Computed values

Pt3Ir5 (space group I-4m2, #119)
functional: MACE-MPA-0 (machine-learned potential)
V/N: 15 Å3/atom

Mg2LaNi9 (space group R-3m)
functional: GGA-PBEsol
remark: doubtful
magnetization M: 0.1 μ_B/atom

C9H6FeO8 (space group P-1, #2), pressure: 1 GPa
functional: r2SCAN0
computed band gap E_g: 4.7 eV

CrMgRbCsH6 (space group P3m1, #156), magnetic moments reversed on every other (10-11) plane
functional: HSE
computed band gap E_g: 2.2 eV

PtIrW2 (space group Pmmm, #47)
functional: GGA-PBEsol
incompressibility: 345 GPa

Zn2BeTe3 (space group Cmc2_1, #36)
functional: DD-r2SCANH
computed band gap E_g: 2.9 eV

BiCaSe2F (space group P4/nmm, #129)
functional: GGA-PBEsol
harmonic mean of the directional hole effective masses: 0.183 mₑ
median energy of optical transitions: 1.875 eV

Cd2Ni3Pt3 (space group Pmmm, #47), ferromagnetic order
functional: BLYP
DOS within ~0.2 eV of E_F: 0.906 states/eV per atom
degree of spin polarisation around E_F: -32.71 %
largest local spin magnetic moment μ_spin: 0.498 Bohr magnetons